Computed values

When the SiF3CH3* fragmentation step giving CH3* + SiF3* on an Ir(111) slab is calculated with RPBE//rev-vdW-DF2 (remark: a much lower path may exist; DFT didn't follow the whole path), the transition-state energy referenced to the vapor-phase reactant is 1.88 eV.
When Hf0.5Zr0.5O2 in the tetragonal P42/nmc structure with Y replacing 6.25% of the cations, charge-balanced by vacancies on 1.56% of the O sites (in-plane cell vectors of the polar phase's (111) plane scaled by +3% biaxial strain, own orientation of lowest energy, one special quasi-random Hf15Zr15Y2O63 cell) is calculated with r2SCAN+rVV10 (remark: the tetragonal cell is distorted, and is tetragonal only on average), the effective coordination number of oxygen is 3.3 and the average length of bonds to O is 2.146 Å.
We ran rev-vdW-DF2//r2SCAN+rVV10 on the reaction Mg* + F* + SiI4(g) → MgI* + SiFI3(g) at a top Mg atom (originally bonded to 5 F) on MgF2(110) (1.58 nm² cell) (remark: not checked against measurements) and found that its reaction energy of ligand uptake is 0.14 eV.
When oxygen vacancy with incorporated sulfur near the interface between amorphous Al2O3 and the amorphous InGaZnO4 beneath it (distance from interface 1 into the amorphous InGaZnO4: 6.4 Å) is calculated with HISS (remark: one site in one model; one charge is only metastable; the glass itself may hold the carrier; its depth differs with its charge; the same calculation in HSE06 missed its lab check), the +2/+1 CTL referenced to the VBM of amorphous InGaZnO4 is 3.76 eV.
We ran r2SCAN+rVV10 on r2SCAN geometries on cleavage through a sheet of Sn on Cu sites in the (111) plane of Cu in Fm-3m (4.52 Sn per nm² or 1 per 4 primitive cells of the plane, neutral cell, cut between atomic planes 2.06 Å apart) (remark: the same calculation in r2SCAN missed its lab check) and found that its change in relaxed work of separation per Sn atom (bulk-to-surface segregation energy, negative if embrittling) is -1.62 eV and its relative shift of the relaxed separation work from the pure-crystal value is -31.6 %.
When an oxygen interstitial neighboring an oxygen interstitial in InGaZnO4 in P2/m (Ga and Zn ordered in rows, charge -2, C1 symmetry, local vibrational mode: the 2nd highest of 2) is calculated with r²SCAN (remark: the structure may be metastable in r2SCAN; may depend on the cell's size and k-points), the mode localization (kinetic energy fraction) on the defect's O atom closest to Ga is 0.71, the mode kinetic energy fraction on the larger contributor of 2 nearby O atoms is 0.07, the fractional contribution of a nearby oxygen atom to the kinetic energy of the mode (lesser of 2 such contributions) is 0.07 and the fractional contribution to the mode kinetic energy from a Ga neighbour 1.84 Å away from the O of the defect is 0.03.
We ran HSE06 on a substitutional phosphorus impurity at the sulfur site in 1T-HfS2 in P-3m1 (remark: unreliable, as a larger cell changes the relaxation energy greatly; not checked against measurements) and found that its Franck–Condon shift for electron capture at charge 0 is 0.50 eV and its average vibrational quantum for electron capture by a centre of charge 0 is 27 meV.
When a 3-atom Bi cluster on Ru(0001), with a quarter layer of O in hcp hollows (2×2) (lowest form found, unreacted with the surface) is calculated with RPBE (remark: the same calculation in r2SCAN+rVV10 missed its lab check; a cluster changed between flat and heaped in this method), the E_b = [n E_adatom/slab − E_cluster/slab − (n − 1) E_slab]/n is -0.11 eV, the ΔE for detaching one adatom to infinite separation on the surface is -0.02 eV and the E_b/n relative to isolated gas-phase atoms (positive = bound) is 2.90 eV.
We ran LDA on r2SCAN+rVV10 geometries on a free-standing (110) film of 11 cation layers cut from zinc blende (F-43m) ZnO (indices based on a 4.5 × 4.5 × 4.5 Å unit cell, bare surfaces) (remark: not checked against measurements) and found that its surface energy σ (mean of both faces) is 1.2 J m⁻², its energy relative to bulk wurtzite (P63mc) is 211.3 meV per cation, its energy of the crystal that it was cut from relative to the bulk wurtzite (P63mc) phase is 13.2 meV per cation and its magnitude of the vacuum-level step across the film is 0.00 eV.
We ran r²SCAN on a substitutional sulfur impurity at the nitrogen site in GaN (charge-state-specific ground-state geometry) (remark: not checked against measurements) and found that its minimum eigenvalue of the elastic dipole tensor P(q = +1), electron chemical potential at the VBM (positive for a defect that expands the host) is 14.3 eV, its intermediate principal component of the defect elastic dipole in charge state +1, Fermi energy at the valence-band maximum, positive for a defect that expands the host is 16.7 eV and its P_max(q = +1, E_F = E_VBM), largest eigenvalue of the elastic dipole tensor (positive = expansion) is 16.7 eV.
We ran r²SCAN on an ordered alloy with Ge on 1 of 8 Si sites in Si in Fd-3m (neutral Si7Ge cell of symmetry P-43m, in shear on (111) along [11-2], other stresses relaxed) and found that its normal strain ε_n across the shear plane at γ = 1.4% is 0.0 %, its normal strain ε_n across the shear plane at γ = 3.5% is 0.0 %, its normal strain ε_n across the shear plane at γ = 7% is 0.1 %, its normal strain ε_n across the shear plane at γ = 10.5% is 0.1 %, its normal strain ε_n across the shear plane at γ = 14% is 0.2 % and its normal strain ε_n across the shear plane at γ = 17.5% is 0.2 %.
When a free pair of neutral fluorine and strontium atoms (lowest-lying state found, rV(r)/(Z_1Z_2) in atomic units) is calculated with scalar-relativistic r2SCAN (remark: not checked against measurements), the screening function at an interatomic distance of 0.15 Å is 0.343, the screening function at an interatomic distance of 0.2 Å is 0.268, the screening function at an interatomic distance of 0.25 Å is 0.213, the screening function at an interatomic distance of 0.3 Å is 0.168, the screening function at an interatomic distance of 0.35 Å is 0.133 and the screening function at an interatomic distance of 0.4 Å is 0.107.